O solute at the Σ3 (112)[1-10] STGB in fcc Rh, one solute atom per 0.71 nm² by RPBE (remark: only its sign in r2SCAN was checked against measurements) -> Rice-Wang change in work of separation per solute atom, solute left in its as-cleaved position (negative if embrittling) -2.19 eV
Mg segregant at the Ti-terminated Mo(110)/TiN(111) coincidence interface, one solute atom per 0.98 nm², matched at 14:13 surface cells, rotated by 0.8°, TiN strained by 0.2% and -2.7% by RPBE (remark: the same calculation in r2SCAN missed its lab check; an idealized interface, with no sites tried inside the TiN) -> Rice-Wang ΔW_sep per solute, solute retained on the cleaved TiN surface (< 0 embrittling) -1.01 eV
interstitially dissolved B at the (103)[010] symmetric tilt boundary in C11b WSi2, one solute atom per 1.00 nm² by RPBE (remark: not checked against measurements) -> change in ideal work of separation per segregant atom, Rice-Wang thermodynamic model, segregant at its most favourable site on either fracture surface (negative if embrittling) -1.48 eV
Si at the coincidence interface of Mo(110) with Si-terminated 3C-SiC(111), one solute atom per 0.84 nm², matched at 6:5 surface cells, rotated by 19.5°, SiC strained by 2.3% and 0.2% by GGA-PBEsol (remark: the same calculation in r2SCAN missed its lab check; an idealized interface, with no sites tried inside the SiC; includes a transfer of charge that parted faces wouldn't have) -> Rice-Wang ΔW_sep per solute, solute retained on the cleaved SiC surface (< 0 embrittling) -0.17 eV
Sn substituting for Al at the (211) twin boundary in θ-CuAl2, one solute atom per 0.74 nm² by r²SCAN (remark: not checked against measurements) -> Rice-Wang change in work of separation per solute atom, solute left in its as-cleaved position (negative if embrittling) -0.52 eV, change in ideal work of separation per area, solute remaining where cleavage leaves it -0.11 J m-2, surface segregation energy from a substitutional site in bulk CuAl2, solute left at its as-cleaved site (negative if bound) -0.64 eV
S substituting for Cu at the coincidence interface of Al-terminated θ-CuAl2(001) with TiN(001), one solute atom per 0.72 nm², matched at 1:4 surface cells, rotated by 0°, TiN strained by 0.3% and 0.3% by GGA-PBEsol (remark: the same calculation in r2SCAN missed its lab check; an idealized interface, with no sites tried inside the TiN) -> Rice-Wang ΔW_sep per solute, solute retained on the cleaved TiN surface (< 0 embrittling) 0.24 eV
Bi at the coincidence interface of Cu(111) with bcc Ta(110), one solute atom per 0.78 nm², matched at 14:10 surface cells, rotated by 10.2°, Ta strained by 3.1% and -2.7% by RPBE (remark: the same calculation in r2SCAN missed its lab check; an idealized interface, with no sites tried inside the Ta; the conductor would break within itself first) -> change in ideal work of separation per segregant atom, Rice-Wang thermodynamic model, segregant on the Ta fracture surface (negative if embrittling) -2.39 eV
C at the (10-13)[1-210] symmetric tilt grain boundary in hcp Ru, one solute atom per 0.67 nm² by GGA-PBEsol (remark: only its sign in r2SCAN was checked against measurements) -> change in ideal work of separation per segregant atom, Rice-Wang thermodynamic model, segregant at its most favourable site on either fracture surface (negative if embrittling) -0.27 eV
O at the Cu(111)/TaN(0001) coincidence interface with N-terminated WC-type TaN, one solute atom per 0.66 nm², matched at 4:3 surface cells, rotated by 30°, TaN strained by -0.6% and -0.6% by RPBE (remark: the same calculation in r2SCAN missed its lab check; an idealized interface, with no sites tried inside the TaN; the fracture surfaces are metastable) -> change in ideal work of separation per segregant atom, Rice-Wang thermodynamic model, segregant on the Cu fracture surface (negative if embrittling) -1.39 eV
Co at the coincidence interface of Cu(111) with two sheets of graphene, one solute atom per 0.66 nm², matched at 12:13 surface cells, rotated by 16.1°, graphene strained by -1.5% and -1.5% by RPBE+D4 (remark: the same calculation in r2SCAN missed its lab check; an idealized interface, with no sites tried inside the graphene) -> change in ideal work of separation per segregant atom, Rice-Wang thermodynamic model, segregant on the Cu fracture surface (negative if embrittling) 0.01 eV
P replacing Si at the coincidence-lattice interface between Ru(0001) and Si-terminated CoSi2(111), one solute atom per 0.86 nm², matched at 7:13 surface cells, rotated by 5.2°, Ru strained by 2% and 2% by GGA-PBEsol (remark: the same calculation in r2SCAN missed its lab check; an idealized interface, with no sites tried inside the Ru; the conductor would break within itself first) -> Rice-Wang ΔW_sep per solute, solute retained on the cleaved CoSi2 surface (< 0 embrittling) -0.40 eV
C at the coincidence interface of Cu(001) with TiN(001), one solute atom per 0.83 nm², matched at 13:9 surface cells, rotated by 33.7°, TiN strained by 1.5% and 1.5% by r²SCAN (remark: this method missed its lab check; an idealized interface, with no sites tried inside the TiN) -> change in ideal work of separation per segregant atom, Rice-Wang thermodynamic model, segregant on the Cu fracture surface (negative if embrittling) 0.28 eV, ΔW_sep per unit area, solute staying with the Cu slab on separation 0.05 J m-2
Ti at the coincidence-lattice interface between Rh(111) and Si-terminated 3C-SiC(111), one solute atom per 0.75 nm², matched at 4:3 surface cells, rotated by 30°, SiC strained by 0.7% and 0.7% by RPBE (remark: the same calculation in r2SCAN missed its lab check; an idealized interface, with no sites tried inside the SiC; the conductor would break within itself first) -> change in ideal work of separation per segregant atom, Rice-Wang thermodynamic model, segregant on the Rh fracture surface (negative if embrittling) -0.29 eV
B at the coincidence interface of Mo(110) with β-Si3N4(0001), one solute atom per 1.05 nm², matched at 15:2 surface cells, rotated by 19.5°, Si3N4 strained by 3.6% and 1.5% by r²SCAN (remark: this method missed its lab check; an idealized interface, with no sites tried inside the Si3N4; the fracture surfaces are metastable; includes a transfer of charge that parted faces wouldn't have) -> Rice-Wang ΔW_sep per solute, solute retained on the cleaved Si3N4 surface (< 0 embrittling) -1.72 eV, change in interfacial work of separation ΔW_sep per area, solute on the Si3N4 side after fracture -0.26 J m-2
H interstitial at the Σ3 (111)[1-10] symmetric tilt grain boundary in CsCl-type NiAl, one solute atom per 0.57 nm² by r²SCAN (remark: not checked against measurements) -> change in ideal work of separation per segregant atom, Rice-Wang thermodynamic model, segregant at its most favourable site on either fracture surface (negative if embrittling) -0.56 eV, ΔW_sep (solute at its lowest-energy fracture-surface site) -0.16 J m-2, surface segregation energy from an interstitial site in bulk NiAl, solute at its most stable site on either fracture surface (negative if bound) -1.22 eV
interstitial B at the Σ3 (112)[1-10] symmetric tilt grain boundary in CsCl-type RhAl, one solute atom per 0.87 nm² by r²SCAN (remark: not checked against measurements) -> change in ideal work of separation per segregant atom, Rice-Wang thermodynamic model, segregant at its most favourable site on either fracture surface (negative if embrittling) -1.67 eV, ΔW_sep (solute at its lowest-energy fracture-surface site) -0.31 J m-2, surface segregation energy from an interstitial site in bulk RhAl, solute at its most stable site on either fracture surface (negative if bound) -4.02 eV